Calculated properties

- freestanding HfO2 membrane with (100) faces and 6 cation layers, derived from the polar oIII polymorph (Pca2_1), bulk P along [001], HCl surface density of 2 per 25 Å² on each of the two faces: r2SCAN+rVV10 (remark: not checked against measurements; sensitive to the arrangement of H) abs(E_vac(top face) − E_vac(bottom face)) 0.00 eV, shift in bulk-based ionization potential from the bare-slab value (averaged over both surfaces) 0.77 eV
- a free-standing (110) film of 6 cation layers cut from tetragonal (P42/nmc) ZrO2, indexed on a 3.6 × 3.6 × 5.2 Å cell, with 1 H2O taken up on each face per 26 Å² cell: LDA on r2SCAN+rVV10 geometries (remark: not checked against measurements; it may have no barrier to the lower form; sensitive to the arrangement of H; only metastable) abs(E_vac(top face) − E_vac(bottom face)) 0.09 eV
- M-phase (P21/c) Hf0.5Zr0.5O2 (111) film with 5 layers of metal ions and vacuum on both sides, hafnium and zirconium occupying alternate planes, 1 HCl added to each face of the 49 Å² cell: LDA on r2SCAN+rVV10 geometries (remark: not checked against measurements; sensitive to the arrangement of H) abs(E_vac(top face) − E_vac(bottom face)) 0.02 eV
- free-standing slab model of the anatase (I41/amd) TiO2 (001) surface containing 6 cation layers, (2×2) surface cell of 57 Å², 3 H2O adsorbed per side: LDA on r2SCAN+rVV10 geometries (remark: not checked against measurements; sensitive to the arrangement of H) abs(E_vac(top face) − E_vac(bottom face)) 0.00 eV
- freestanding (11-20)-oriented α-Al2O3 (corundum structure, R-3c) film 6 cation layers thick, hkl in the 4.8 × 4.8 × 13.0 Å cell setting, 4 H2O/36 Å² adsorbed on each face: LDA on r2SCAN+rVV10 geometries (remark: not checked against measurements; some molecules are loosely bound and turn easily; sensitive to the arrangement of H) abs(E_vac(top face) − E_vac(bottom face)) 0.55 eV